Computed values

PBEsol ΔSCF on r2SCAN+rVV10 geometries predicts that an I atom (bonded to Si) of intact adsorbed SiH2I2 on Ir(111), with a quarter layer of O in fcc hollows (2×2) (coverage 0.98 per nm²) (remark: its lab check passed, but had no case like this; at best metastable, as a reacted form is lower; a charge-transfer final state, so the main line may lie higher) has a BE(I 3d5/2) relative to the Fermi edge with single-line experimental calibration of 618.50 eV. r2SCAN ΔSCF on r2SCAN+rVV10 geometries predicts that an I atom (bonded to C, and to Ru of the surface) of intact adsorbed EtI on Ru(0001) with a quarter monolayer of atomic oxygen adsorbed at hcp hollows in a (2×2) arrangement (θ = 0.99 nm⁻²) (remark: its lab check passed, but had no case like this) has a BE(I 3d5/2) relative to the Fermi edge with single-line experimental calibration of 620.27 eV. r2SCAN ΔSCF on r2SCAN+rVV10 geometries gives an I atom (bonded to Hf, and to 3 Mo of the surface) of intact adsorbed HfI4 on Mo(110), with half a layer of O in threefold hollows (2×1) (coverage 0.89 per nm²) (remark: its lab check passed, but had no case like this) a BE(I 3d5/2) relative to the Fermi edge with single-line experimental calibration of 619.79 eV. HSE06 ΔSCF on r2SCAN+rVV10 geometries gives an I atom (in HHfI2O; bonded to Hf) of the adsorbed product of the step O-HfI3* + H2O → O-HfI2(OH)* + HI (earlier: HfI4 binds at O-H and loses I as HI) on hydroxylated monoclinic HfO2(-111), with 2.3 terminal OH and 2.3 bridging OH per nm² (coverage 0.76 per nm²) (remark: its lab check passed, but had no case like this; the product may have lower forms) an I 3d5/2 binding energy (referenced to the vacuum level of the adsorbate-free surface, calibrated to one measured line) of 624.41 eV. r2SCAN ΔSCF on r2SCAN+rVV10 geometries predicts that an I atom (bonded to Hf; one of 4 alike) of intact adsorbed HfI4 on Si(100)-2×1 surface saturated with H–Si–Si–OH dimers, all oriented the same way within a row (θ = 0.85 nm⁻²) (remark: its lab check passed, but had no case like this) has an I 3d5/2 binding energy (referenced to the vacuum level of the adsorbate-free surface, calibrated to one measured line) of 624.08 eV. PBEsol ΔSCF on r2SCAN+rVV10 geometries predicts that an I atom (bonded to Si of the surface) of reacted SiH2I2 (split into H2ISi (on Ge and Si) and I (on Si)) on bare Si0.5Ge0.5(100) in the p(2×2) buckled-dimer reconstruction (θ = 0.82 nm⁻²) (remark: its lab check passed, but had no case like this; one random arrangement of the alloy; other products may be lower) has an I 3d5/2 binding energy (referenced to the vacuum level of the adsorbate-free surface, calibrated to one measured line) of 624.49 eV. r2SCAN ΔSCF on r2SCAN+rVV10 geometries gives an I atom (no bond to the surface; accepting 3 H bonds from O) of reacted SiI4 (split into I3Si (on O) and I (with no bond to the surface)) on am-Al2O3 with a surface OH concentration of 7.2 per nm² (θ = 0.90 nm⁻²) (remark: its lab check passed, but had no case like this; one small patch, and a learned potential made the glass; the surface is metastable, as it has a lower form; other products may be lower) an I 3d5/2 binding energy (referenced to the vacuum level of the adsorbate-free surface, calibrated to one measured line) of 623.63 eV. PBEsol ΔSCF on r2SCAN+rVV10 geometries gives an I atom (in H2ISi; bonded to Si) of reacted SiH2I2 (split into H2ISi (on O) and I (on Zn)) on pristine am-InGaZnO4 surface (θ = 0.86 nm⁻²) (remark: its lab check passed, but had no case like this; one small patch, and a learned potential made the glass; other products may be lower) an I 3d5/2 binding energy (referenced to the vacuum level of the adsorbate-free surface, calibrated to one measured line) of 625.88 eV. HSE06 ΔSCF on r2SCAN+rVV10 geometries gives an I atom (bonded to Zr; one of 4 alike) of intact adsorbed ZrI4 on α-cristobalite SiO2(101) slab with single (Q3) silanols at a coverage of 4.9 nm⁻² (θ = 0.61 nm⁻²) (remark: its lab check passed, but had no case like this) an I 3d5/2 binding energy (referenced to the vacuum level of the adsorbate-free surface, calibrated to one measured line) of 625.15 eV. RPBE ΔSCF on r2SCAN+rVV10 geometries predicts that an I atom (bonded to 2 Ni and Al of the surface; one of 3 alike) of reacted SiI4 (split into Si (on Al and Ni) and 4 × I (on Al and Ni)) on bare NiAl(110) (coverage 1.08 per nm²) (remark: its lab check passed, but had no case like this; other products may be lower) has a BE(I 3d5/2) relative to the Fermi edge with single-line experimental calibration of 619.95 eV. PBEsol ΔSCF on r2SCAN+rVV10 geometries predicts that an I atom (in I2Si; bonded to Si, and to Ni of the surface; one of 2 alike) of reacted SiI4 (split into I2Si (on Ni and Si) and 2 × I (on Ni and Si)) on bare NiSi (010) substrate (Pnma axes, b < a, c) (θ = 0.89 nm⁻²) (remark: its lab check passed, but had no case like this; the thin slab distorts; the surface is metastable, as it has a lower form; other products may be lower) has a BE(I 3d5/2) relative to the Fermi edge with single-line experimental calibration of 619.68 eV. PBEsol ΔSCF on r2SCAN+rVV10 geometries gives an I atom (bonded to Hf; one of 4 alike) of gaseous hafnium tetraiodide (HfI4) (gas phase, single molecule) (remark: its lab check passed, but lacked some of these elements) an I 3d5/2 CEBE (vs. vacuum, calibrated to one measured line) of 626.32 eV and an I 3d5/2 XPS chemical shift referenced to the I atom bonded to H in the free HI molecule of -1.24 eV. r2SCAN ΔSCF on r2SCAN+rVV10 geometries gives an I atom (bonded to Si; accepting an H bond from N) of intact adsorbed SiH2I2 on β-Si3N4(0001) with 6.0 NH2 and 6.0 NH per nm² (coverage 0.67 per nm²) (remark: its lab check passed, but had no case like this) an I 3d5/2 binding energy (referenced to the vacuum level of the adsorbate-free surface, calibrated to one measured line) of 622.60 eV. r2SCAN ΔSCF on r2SCAN+rVV10 geometries gives an I atom (no bond to the surface; accepting 3 H bonds from O) of reacted SiH2I2 (split into SiH2 (on O and Zr), I (on Zr) and I (with no bond to the surface)) on hydroxyl-covered monoclinic ZrO2(-111) with a bridging OH density of 4.5 × 10¹⁴ cm⁻² (θ = 0.75 nm⁻²) (remark: its lab check passed, but had no case like this; other products may be lower) an I 3d5/2 binding energy (referenced to the vacuum level of the adsorbate-free surface, calibrated to one measured line) of 622.74 eV. RPBE ΔSCF on r2SCAN+rVV10 geometries gives an I atom (bonded to H, and to 2 Ru of the surface) of intact adsorbed HI on bare RuAl(110) surface (θ = 1.00 nm⁻²) (remark: its lab check passed, but had no case like this; at best metastable, as a reacted form is lower) a BE(I 3d5/2) relative to the Fermi edge with single-line experimental calibration of 620.97 eV.